Simulation summary

Q: What does transition-state theory on r2SCAN+rVV10 with PBEsol's prefactor give for Ru adatom at a close-packed Nb(110) step (remark: this method missed its lab check on barriers; the adatom is metastable, as it's lower once it enters or rearranges the surface; the program warned about an electronic state; the slab's magnetism may be an artefact; the prefactor is assumed, and may be tenfold off)?
A: The rate per path of descending the step by exchange (25 °C) is 320000 s⁻¹, the rate per path of descending the step by exchange (100 °C) is 7.1e+06 s⁻¹, the rate per path of descending the step by exchange (250 °C) is 2.4e+08 s⁻¹ and the rate per path of descending the step by exchange (400 °C) is 1.7e+09 s⁻¹.

Task: estimate the transition-state theory on RPBE with r2SCAN+rVV10's prefactor result for a single Al adatom at a triangular-microfacet step edge (B step) on the (111) face of Ag (remark: the same calculation in r2SCAN+rVV10 missed its lab check on barriers; the adatom is metastable, as it's lower once it enters or rearranges the surface; the prefactor is assumed, and may be tenfold off; only a scale, as the barrier is under 3 kT).
Answer: rate per path of descending the step by exchange (25 °C) 1.8e+12 s⁻¹, rate per path of descending the step by exchange (100 °C) 1.9e+12 s⁻¹, rate per path of descending the step by exchange (250 °C) 2.1e+12 s⁻¹ and rate per path of descending the step by exchange (400 °C) 2.2e+12 s⁻¹

Q: What does transition-state theory on PBEsol with r2SCAN+rVV10's prefactor give for Cu adatom at a close-packed Pt(100) step (remark: the same calculation in r2SCAN+rVV10 missed its lab check on barriers; the prefactor is assumed, and may be tenfold off)?
A: The rate per path of descending the step by exchange (25 °C) is 7.8e-10 s⁻¹, the rate per path of descending the step by exchange (100 °C) is 1.8e-05 s⁻¹, the rate per path of descending the step by exchange (250 °C) is 1.7 s⁻¹ and the rate per path of descending the step by exchange (400 °C) is 950 s⁻¹.

Task: estimate the transition-state theory on PBEsol result for a single Sb atom adsorbed at an A-type, square-microfaceted step of Hf(0001) (remark: the same calculation in r2SCAN+rVV10 missed its lab check on barriers; the prefactor is assumed, and may be tenfold off).
Answer: rate per path of descending the step by exchange (25 °C) 1.2e+08 s⁻¹, rate per path of descending the step by exchange (100 °C) 7.9e+08 s⁻¹, rate per path of descending the step by exchange (250 °C) 6.6e+09 s⁻¹ and rate per path of descending the step by exchange (400 °C) 2.1e+10 s⁻¹

Task: estimate the transition-state theory on r2SCAN+rVV10 result for a single Mg atom adsorbed at an A-type, square-microfaceted step of Au(111) (remark: this method missed its lab check on barriers; the adatom is metastable, as it's lower once it enters or rearranges the surface; the prefactor is assumed, and may be tenfold off; only a scale, as the barrier is under 3 kT).
Answer: rate per path of descending the step by exchange (25 °C) 3.7e+11 s⁻¹, rate per path of descending the step by exchange (100 °C) 5.3e+11 s⁻¹, rate per path of descending the step by exchange (250 °C) 7.8e+11 s⁻¹ and rate per path of descending the step by exchange (400 °C) 9.7e+11 s⁻¹

Q: What does transition-state theory on RPBE with PBEsol's prefactor give for a single Co adatom at a triangular-microfacet step edge (B step) on the (111) face of Pd (remark: the same calculation in r2SCAN+rVV10 missed its lab check on barriers; the adatom is metastable, as it's lower once it enters or rearranges the surface; the slab's magnetism may be an artefact; the prefactor is assumed, and may be tenfold off; only a scale, as the barrier is under 3 kT)?
A: The rate per path of descending the step by exchange (250 °C) is 3.2e+11 s⁻¹ and the rate per path of descending the step by exchange (400 °C) is 5.2e+11 s⁻¹.

Task: estimate the transition-state theory on r2SCAN+rVV10 with PBEsol's prefactor result for a single Pd atom adsorbed at an A-type, square-microfaceted step of Ti(0001) (remark: this method missed its lab check on barriers; the prefactor is assumed, and may be tenfold off).
Answer: rate per path of descending the step by exchange (25 °C) 3.2e+06 s⁻¹, rate per path of descending the step by exchange (100 °C) 4.7e+07 s⁻¹, rate per path of descending the step by exchange (250 °C) 1e+09 s⁻¹ and rate per path of descending the step by exchange (400 °C) 5.7e+09 s⁻¹

Q: What does transition-state theory on PBEsol with r2SCAN+rVV10's prefactor give for W adatom at a close-packed Ir(100) step (remark: the same calculation in r2SCAN+rVV10 missed its lab check on barriers; the adatom is metastable, as it's lower once it enters or rearranges the surface; the prefactor is assumed, and may be tenfold off)?
A: The rate per path of descending the step by exchange (25 °C) is 5.9e-09 s⁻¹, the rate per path of descending the step by exchange (100 °C) is 8.2e-05 s⁻¹, the rate per path of descending the step by exchange (250 °C) is 4.3 s⁻¹ and the rate per path of descending the step by exchange (400 °C) is 1800 s⁻¹.

Task: estimate the transition-state theory on RPBE with r2SCAN+rVV10's prefactor result for a single Au adatom at a B step (with a triangular microfacet) of Al(111) (remark: the same calculation in r2SCAN+rVV10 missed its lab check on barriers; the prefactor is assumed, and may be tenfold off; only a scale, as the barrier is under 3 kT).
Answer: rate per path of descending the step by exchange (250 °C) 1.2e+11 s⁻¹ and rate per path of descending the step by exchange (400 °C) 2.1e+11 s⁻¹

Q: What does transition-state theory on r2SCAN+rVV10 give for a single Au adatom at an A step (with a square microfacet) of Zn(0001) (remark: this method missed its lab check on barriers; probably depends on the cell's size; the prefactor is assumed, and may be tenfold off; only a scale, as the barrier is under 3 kT)?
A: The rate per path of descending the step by exchange (25 °C) is 6.1e+11 s⁻¹, the rate per path of descending the step by exchange (100 °C) is 7.1e+11 s⁻¹, the rate per path of descending the step by exchange (250 °C) is 8.4e+11 s⁻¹ and the rate per path of descending the step by exchange (400 °C) is 9.2e+11 s⁻¹.

Task: estimate the transition-state theory on RPBE with PBEsol's prefactor result for a single Mn adatom at a triangular-microfacet step edge (B step) on the (111) face of Rh (remark: the same calculation in r2SCAN+rVV10 missed its lab check on barriers; the prefactor is assumed, and may be tenfold off).
Answer: rate per path of descending the step by exchange (25 °C) 7300 s⁻¹, rate per path of descending the step by exchange (100 °C) 370000 s⁻¹, rate per path of descending the step by exchange (250 °C) 3.2e+07 s⁻¹ and rate per path of descending the step by exchange (400 °C) 3.8e+08 s⁻¹

Task: estimate the transition-state theory on PBEsol result for Zn adatom at a close-packed V(110) step (remark: the same calculation in r2SCAN+rVV10 missed its lab check on barriers; the prefactor is assumed, and may be tenfold off).
Answer: rate per path of descending the step by exchange (25 °C) 14000 s⁻¹, rate per path of descending the step by exchange (100 °C) 550000 s⁻¹, rate per path of descending the step by exchange (250 °C) 3.7e+07 s⁻¹ and rate per path of descending the step by exchange (400 °C) 3.9e+08 s⁻¹

Q: What does transition-state theory on r2SCAN+rVV10 with PBEsol's prefactor give for a single Ag adatom at a triangular-microfacet step edge (B step) on the (0001) face of Zr (remark: this method missed its lab check on barriers; the slab's magnetism may be an artefact; the prefactor is assumed, and may be tenfold off)?
A: The rate per path of descending the step by exchange (25 °C) is 26000 s⁻¹, the rate per path of descending the step by exchange (100 °C) is 930000 s⁻¹, the rate per path of descending the step by exchange (250 °C) is 5.4e+07 s⁻¹ and the rate per path of descending the step by exchange (400 °C) is 5.1e+08 s⁻¹.

Task: estimate the transition-state theory on RPBE result for Rh adatom at a close-packed Ni(100) step (remark: the same calculation in r2SCAN+rVV10 missed its lab check on barriers; the prefactor is assumed, and may be tenfold off).
Answer: rate per path of descending the step by exchange (25 °C) 0.49 s⁻¹, rate per path of descending the step by exchange (100 °C) 180 s⁻¹, rate per path of descending the step by exchange (250 °C) 150000 s⁻¹ and rate per path of descending the step by exchange (400 °C) 6.4e+06 s⁻¹

Task: estimate the transition-state theory on PBEsol with r2SCAN+rVV10's prefactor result for a single Ta adatom at a triangular-microfacet step edge (B step) on the (0001) face of Os (remark: the same calculation in r2SCAN+rVV10 missed its lab check on barriers; the prefactor is assumed, and may be tenfold off).
Answer: rate per path of descending the step by exchange (25 °C) 5.9e-08 s⁻¹, rate per path of descending the step by exchange (100 °C) 0.00051 s⁻¹, rate per path of descending the step by exchange (250 °C) 16 s⁻¹ and rate per path of descending the step by exchange (400 °C) 4800 s⁻¹